{"compound": "monoclinic Cu3(OH)2F4", "space_group": "P2_1/c", "method": "r2SCAN", "C46 [GPa]": 0.0}
{"compound": "tetragonal TiTaMo2", "space_group": "P4/mmm", "method": "r2SCAN", "C11 [GPa]": 251, "C12 [GPa]": 196, "C13 [GPa]": 176, "C33 [GPa]": 281, "C44 [GPa]": 18.6, "C66 [GPa]": 63.5}
{"compound": "rhombohedral ScAlCr2O6", "space_group": "R3", "method": "r²SCAN+U", "C11 [GPa]": 386, "C12 [GPa]": 168, "C13 [GPa]": 148, "C33 [GPa]": 345, "C44 [GPa]": 131, "C14 [GPa]": -3.6}
{"compound": "monoclinic Fe3Si4", "space_group": "C2/m", "method": "r2SCAN", "C11 [GPa]": 284, "C12 [GPa]": 93.3, "C13 [GPa]": 70.6, "C22 [GPa]": 196, "C23 [GPa]": 123, "C33 [GPa]": 246}
{"compound": "monoclinic AgCuAs2O6", "space_group": "C2/c", "method": "r2SCAN", "remark": "elastically unstable", "C11 [GPa]": 64.4, "C12 [GPa]": 42.4, "C13 [GPa]": 58.1, "C22 [GPa]": 58.6, "C23 [GPa]": 55.4, "C33 [GPa]": 118}
{"compound": "Y2FeSn2", "space_group": "C2/m", "method": "r2SCAN", "C46 [GPa]": -1.3}
{"compound": "monoclinic FeAsO2Cl", "space_group": "P2_1/m", "method": "r²SCAN+U", "C11 [GPa]": 80.1, "C12 [GPa]": 43.7, "C13 [GPa]": 39.2, "C22 [GPa]": 173, "C23 [GPa]": 69.1, "C33 [GPa]": 115}
{"compound": "hexagonal ZnIn2S4", "space_group": "P6_3mc", "method": "r²SCAN+rVV10", "C11 [GPa]": 109, "C12 [GPa]": 48.2, "C13 [GPa]": 28.4, "C33 [GPa]": 64.0, "C44 [GPa]": 12.3}
{"compound": "La4Al", "space_group": "C2/m", "method": "r2SCAN", "C44 [GPa]": 31.2, "C55 [GPa]": 13.5, "C66 [GPa]": 13.6, "C15 [GPa]": 6.9, "C25 [GPa]": -3.8, "C35 [GPa]": -9.8}
{"compound": "monoclinic InVF4", "space_group": "C2/c", "method": "r²SCAN+U", "C11 [GPa]": 66.5, "C12 [GPa]": 17.7, "C13 [GPa]": 24.3, "C22 [GPa]": 56.3, "C23 [GPa]": 27.2, "C33 [GPa]": 49.1}
{"compound": "trigonal Sr2ZnCoO2S2", "space_group": "P3m1", "method": "r2SCAN", "C11 [GPa]": 122, "C12 [GPa]": 54.5, "C13 [GPa]": 47.8, "C33 [GPa]": 96.6, "C44 [GPa]": 37.2, "C14 [GPa]": -0.4}
{"compound": "triclinic Cs4PtP2S8", "space_group": "P-1", "method": "r²SCAN+rVV10", "C24 [GPa]": -2.2, "C25 [GPa]": 1.8, "C26 [GPa]": -0.8, "C34 [GPa]": -6.3, "C35 [GPa]": 4.3, "C36 [GPa]": 0.3}
{"compound": "rhombohedral Ba2Mg3In", "space_group": "R-3m", "method": "r2SCAN", "C11 [GPa]": 49.4, "C12 [GPa]": 17.7, "C13 [GPa]": 13.9, "C33 [GPa]": 48.6, "C44 [GPa]": 15.9, "C14 [GPa]": 1.0}
{"compound": "GaPSe4", "space_group": "C2/c", "method": "r²SCAN+rVV10", "C46 [GPa]": -0.1}
{"compound": "monoclinic Rh2AuAl8", "space_group": "C2/m", "method": "r2SCAN", "C11 [GPa]": 231, "C12 [GPa]": 81.7, "C13 [GPa]": 94.4, "C22 [GPa]": 208, "C23 [GPa]": 87.5, "C33 [GPa]": 242}
{"compound": "hexagonal Ca6Pd2Si", "space_group": "P-62m", "method": "r2SCAN", "C11 [GPa]": 54.5, "C12 [GPa]": 36.5, "C13 [GPa]": 29.9, "C33 [GPa]": 60.6, "C44 [GPa]": 25.8}
{"compound": "triclinic La2MgMoO6", "space_group": "P-1", "method": "r²SCAN+U", "C45 [GPa]": 9.1, "C46 [GPa]": -3.3, "C56 [GPa]": 6.7}
{"compound": "tetragonal CeNiSi", "space_group": "I4_1md", "method": "r2SCAN", "C11 [GPa]": 121, "C12 [GPa]": 73.1, "C13 [GPa]": 80.9, "C33 [GPa]": 165, "C44 [GPa]": 28.5, "C66 [GPa]": 40.4}
{"compound": "monoclinic Co2Sn3", "space_group": "C2/c", "method": "r2SCAN", "C11 [GPa]": 162, "C12 [GPa]": 68.4, "C13 [GPa]": 75.7, "C22 [GPa]": 99.5, "C23 [GPa]": 73.3, "C33 [GPa]": 143}
{"compound": "monoclinic MnCrS4", "space_group": "C2/m", "method": "r²SCAN+rVV10", "C44 [GPa]": 34.8, "C55 [GPa]": 23.8, "C66 [GPa]": 29.9, "C15 [GPa]": -8.0, "C25 [GPa]": -8.1, "C35 [GPa]": -24.7}
{"compound": "monoclinic Ag6Ge2O7", "space_group": "P2_1", "method": "r2SCAN", "C46 [GPa]": -1.1}
{"compound": "orthorhombic RbVF4", "space_group": "Cmmm", "method": "r²SCAN+U", "C11 [GPa]": 110, "C12 [GPa]": 79.1, "C13 [GPa]": 17.3, "C22 [GPa]": 111, "C23 [GPa]": 16.2, "C33 [GPa]": 83.9}
{"compound": "tetragonal MnPd6Bi", "space_group": "P4/mmm", "method": "r2SCAN", "C11 [GPa]": 192, "C12 [GPa]": 134, "C13 [GPa]": 133, "C33 [GPa]": 183, "C44 [GPa]": 63.0, "C66 [GPa]": 62.6}
{"compound": "hexagonal LaPd2Al", "space_group": "P6_3/mmc", "method": "r2SCAN", "C11 [GPa]": 156, "C12 [GPa]": 78.3, "C13 [GPa]": 63.4, "C33 [GPa]": 110, "C44 [GPa]": 26.6}